## hexagonal LaPt4Cu intermetallic (No. 187), (11-20) surface
DFT-r2SCAN results
surface energy per unit area: 1.65 J/m2

## monoclinic MgTaVCoIr2Sb3 (No. 8)
DFT-r2SCAN results
shear modulus μ: 74 GPa
Young's modulus: 192 GPa

## tetragonal Ge4SiO4TeSe5 (No. 81)
DFT-r2SCAN results
volume: 29.2 Å^3/atom

## orthorhombic Cu3O4 (copper oxide) (No. 65)
r2SCAN+U results
volume: 12.5 Å^3/atom

## orthorhombic Cu3O2 (copper oxide) (No. 65)
r2SCAN+U results
calculated VBM–CBM gap: 0.87 eV

## rhombohedral Bi2MnTiO6 (bismuth manganese titanium oxide) (No. 146)
DFT-r2SCAN results
heat of formation: -2.04 eV/atom

## hexagonal Sr2C12HF (No. 187)
DFT-r2SCAN results
volume: 10.7 Å^3/atom

## LuOBr (R-3m), temperature: 300
Boltzmann equation in r2SCAN+rVV10 results
directionally averaged lattice thermal conductivity κL at 300 K from the r2SCAN phonon BTE: 11.67 W m-1 K-1
smallest principal value of the lattice thermal conductivity tensor at 300 K from the Boltzmann transport equation with r²SCAN: 1.54 W m-1 K-1
r2SCAN+rVV10 anisotropy ratio (max/min) of the lattice thermal conductivity at 300 K: 10.9
average frequency-normalised phonon broadening at 300 K from r2SCAN including dispersion interactions: 0.9 %
r2SCAN BTE coherent share of κ_lat at 300 K: 1.00 %

## tetragonal ZnBeTe2 (zinc beryllium telluride) (No. 115), temperature: 300, grain: 20
DFT-r2SCAN results
phonon thermal conductivity along the c axis at 300 K from r2SCAN Boltzmann transport calculations: 17.68 W m-1 K-1

## orthorhombic Ag6TlSe (silver thallium selenide) (No. 63)
r2SCAN+rVV10 results
compression modulus: 62 GPa

## cubic RuTeSe (100) (No. 198)
r2SCAN+rVV10 results
IP: 5.13 eV

## cubic Sr3Ca2Ge (strontium calcium germanide) (No. 213)
DFT-r2SCAN results
remark: the magnetic order is undecided
maximum local moment m_max: 0.16 μ_B
saturation magnetic polarisation Js: 0.05 T
spin polarization ratio at the Fermi energy (absolute value): 59 %

## trigonal CaSi2Se2 (No. 164)
r2SCAN+rVV10 results
calculated minimum direct band gap: 0.68 eV

## rhombohedral HgTaS2 (mercury tantalum sulfide) (No. 166)
r2SCAN+rVV10 results
crystal density: 8.64 g/cm³
E_compound − E_competing phases: 54 meV/atom
E_coh: 4.68 eV/atom
DOS at EF: 0.41 per eV per atom

## AuCu3-type ScIn3 (Pm-3m), (221) surface
DFT-r2SCAN results
work function Φ: 4.00 eV

## orthorhombic Ca2CrRe2O12 (calcium chromium rhenium oxide) (No. 32)
Boltzmann equation in r2SCAN results
mean phonon Γ/ω (r2SCAN, 300 K): 23.4 %

## orthorhombic Mg2TaN3 (magnesium tantalum nitride) (No. 36)
PBE0 results
calculated VBM–CBM gap: 4.97 eV

## tetragonal HfNb2VC3N (No. 123)
DFT-r2SCAN results
heat of formation: -0.91 eV/atom

## h-MgO (P63/mmc)
DFT-r2SCAN results
degree of cancellation of the positive thermal expansivity contribution by negative-γ phonon modes at T = 300 K (r2SCAN meta-GGA): 2 %
direction-averaged CLTE at 300 K (full QHA with r2SCAN): 8.6 ppm/K
observed: MgO (Fm-3m): linear thermal expansion coefficient = 14 10⁻⁶/K (ceramic, average)

## monoclinic MgAl3SiP5 (No. 4)
DFT-r2SCAN results
heat of formation: -0.65 eV/atom

## orthorhombic YTaIr2Sb2 (yttrium tantalum iridium antimonide) (No. 31), (110) surface
DFT-r2SCAN results
surface energy per unit area: 1.66 J/m2

## orthorhombic Ti3TaFe2NiIrAs4 (No. 25)
DFT-r2SCAN results
crystal density: 8.88 g/cm³
E_compound − E_competing phases: 41 meV/atom
E_coh: 5.23 eV/atom

## cubic Li2CuSb (lithium copper antimonide) (No. 216)
DFT-PBEsol results
compression modulus: 59 GPa

## cubic ordered Cs0.5K0.5I (No. 227)
G0W0 with spin-orbit coupling results
calculated VBM–CBM gap: 6.15 eV